Calculated properties

thermal ALD of NiSi on Ni/Si-terminated NiSi(010) (axes b < a < c) from Ni(EtCp)2, then SiH3CH3, doses: 10 Pa for 2 s then 100 Pa for 10 s, with 5 s purges / a mean-field microkinetic model on r2SCAN+rVV10//rev-vdW-DF2 (worse than guessing on published processes) (remark: this model missed its lab check; growth from the precursor alone may be false; the model has no sink for the precursor's carbon, so any that stays limits growth; no growth of NiSi, with solid C favoured; that may be false, as this functional puts deposition too far uphill) / net Ni growth per cycle (200 °C): 0.00 atoms/nm² / net Si growth per cycle (200 °C): 0.00 atoms/nm²
Ni deposited on Ni(111) by thermal ALD, precursor Ni(Me-amd)2, first co-reactant HI, second co-reactant H2, doses: 10 Pa for 2 s then 100 Pa for 10 s then 100 Pa for 10 s, with 5 s purges, Me-amd: N,N'-dimethylacetamidinate / a mean-field microkinetic model on optB88-vdW//rev-vdW-DF2 (worse than guessing on published processes) (remark: this model missed its lab check; the model has no sink for the precursor's carbon, so any that stays limits growth; etching; that may be false, as this functional puts deposition too far uphill) / net Ni growth per cycle (400 °C): -11 atoms/nm²